{"compound": "an isolated pair of neutral Lu and Hg atoms", "system": "lowest electronic state found, the interaction energy over the bare nuclei's repulsion", "method": "scalar-relativistic r²SCAN", "remark": "not checked against measurements", "screening function at r = 1.6 Å": 0.000476, "screening function at r = 1.8 Å": 0.000248, "screening function at r = 2 Å": 0.000123, "screening function at r = 2.2 Å": 5.47e-05, "screening function at r = 2.4 Å": 1.75e-05, "screening function at r = 2.6 Å": -1.93e-06}